First-principles data

[HSE06+D3(BJ)//r2SCAN+rVV10] single Ta adatom on clean α-Al2O3(0001) (remark: the same calculation in r2SCAN+rVV10 missed its lab check on metal adatoms): energy change on adsorbing an isolated atom on the surface (negative if bound) = -3.665 eV
[r²SCAN] cobalt metal (Co) (Fm-3m), interstitial C-C pair, supercell of 108 sites, d(C–C) = 2.68 Å, 2 host neighbors in common, CN(C–Co) = 6 each (remark: not checked against measurements; r2SCAN overstates cobalt's moment): pair binding energy (positive when binding is favorable) = 0.137 eV
[LDA] (Dy, F) co-doped rutile TiO2 with 1 Dy replacing Ti and 1 F replacing O in 16 formula units, clamped single-domain crystal at 0 K, lowest-energy atomic arrangement found, optimized at zero stress, space group Cm, referred to ideal rutile axes a ≤ b (remark: the same calculation in r2SCAN+rVV10 missed its lab check; the rutile cell can't hold a distortion that may lower it; the cell is polar, so this may be a frozen ferroelectric's response; undoped rutile TiO2 comes out much too soft): isotropic average of the static dielectric tensor = 154, static relative permittivity along the a axis = 111, zero-frequency dielectric constant for E ∥ b = 110, c-axis static dielectric constant = 241
[r2SCAN on HSE06 geometries] monoclinic hafnium dioxide (P21/c), Sr replacing Hf next to Nb replacing Hf, charge -2, spin 1/2, about C1 symmetry, nucleus: Nb with 7 O at 1.93 to 2.32 Å, part of the defect and with the most spin (remark: transition-metal guests' couplings missed their lab check; much of the isotropic part may be the PAW potential's error; the PAW potential put a test molecule's isotropic part far off; the orbital term is left out, and may be large; in a test radical the isotropic part was over 25% off the all-electron value): A_iso(⁹³Nb) = -280 MHz
[LAK on r2SCAN geometries] amorphous In-Ga-Zn-O (In:Ga:Zn = 1:2:1), H atom (neighbours Ga at 1.56 Å (which has 3 O); nearest O at 2.73 and 2.87 Å) at an O vacancy holding one H (charge 0; as H on metal; the missing O was bonded to 1 In and 2 Ga; nearest metals Ga at 1.8 Å, Ga at 2.3 Å, Ga at 3.1 Å, In at 3.4 Å and Ga at 3.5 Å) (remark: not checked against measurements; a learned potential made the glass; this form is never the stable one in HSE06): one-third of the trace of the ¹H hyperfine tensor = 14.7 MHz, ¹H hyperfine interaction along the principal axis of weakest coupling = 12.3 MHz, principal value of A(¹H) with the second-largest magnitude = 12.6 MHz, principal hyperfine parameter Aii of ¹H (largest in magnitude) = 19.3 MHz
[HSE06 on r2SCAN geometries] In-Ga-O in the amorphous phase (In:Ga at. ratio 2:1), O atom (bonded to 2 In and 1 Ga; 3.53 Å from the defect) at interstitial H (charge -1; as a hydroxyl; nearest metals In at 2.4 Å, Ga at 2.4 Å, In at 2.6 Å, In at 2.6 Å and In at 3.1 Å) (remark: such values missed their lab check; a learned potential made the glass; metals trap two of the electrons, and in HSE06 such forms are almost never as stable as charge +1; includes a lasting rearrangement of the glass): ¹⁷O NMR quadrupolar coupling parameter C_Q = 5.92 MHz
[HSE] tellurium-I, C interstitial (remark: an unsure finite-size correction; a lower state may be missing; spin-orbit coupling matters here, and is left out; a charge may not be stable; this method missed its lab check): Ec − ε(+2/+1) = 0.49 eV, Ec − ε(+1/0) = 0.39 eV, Ec − ε(0/-1) = 0.29 eV
[HISS + one-dimensional multiphonon theory with HSE06 coupling] MgO (Fm-3m), Co on Mg's site, net spin 0 μB at charge +1 and 1 μB at charge 0, in a metastable form at charge 0 (remark: the spin is unsure; a lower electronic state was found; a real capture probably passes through an excited state; other routes probably dominate; depends on where the coupling is taken; such values missed their lab check badly, and real capture can be far faster): direct nonradiative multiphonon hole capture cross section at T = 300 K, initial charge state 0 = 1.3e-21 cm²